Simulation summary

amorphous In-Ga oxide (In:Ga = 1:5), Ga atom (bonded to 4 O; 3.67 Å from the defect) at an O vacancy (charge +2; the missing O was bonded to 3 Ga; nearest metals Ga at 1.9 Å, Ga at 1.9 Å, Ga at 2.0 Å, Ga at 3.5 Å and Ga at 3.6 Å) by HSE06 on r²SCAN geometries (remark: such values missed their lab check; a learned potential made the glass) → quadrupole coupling C_Q of ⁷¹Ga 13.2 MHz
Ga-Zn-O in the amorphous phase (Ga:Zn at. ratio 5:1), Ga atom (bonded to 4 O; 3.97 Å from the defect) at interstitial H (charge -1; as a hydroxyl; nearest metals Ga at 2.5 Å, Zn at 2.6 Å, Ga at 2.7 Å, Zn at 2.8 Å and Ga at 3.0 Å) by r2SCAN meta-GGA (remark: such values missed their lab check; a learned potential made the glass; metals trap two of the electrons) → quadrupole coupling C_Q of ⁷¹Ga 28.8 MHz, field-gradient asymmetry η 0.47
In-Ga-O in the amorphous phase (In:Ga at. ratio 1:2), Ga atom (bonded to 5 O; 3.47 Å from the defect) at interstitial H (charge -1; as H on metal; nearest metals In at 1.8 Å, In at 1.9 Å, Ga at 2.6 Å, Ga at 3.0 Å and Ga at 3.1 Å) by LAK on r²SCAN geometries (remark: such values missed their lab check; a learned potential made the glass; usually not the lowest form at this charge; includes a lasting rearrangement of the glass) → quadrupole coupling C_Q of ⁷¹Ga 11.5 MHz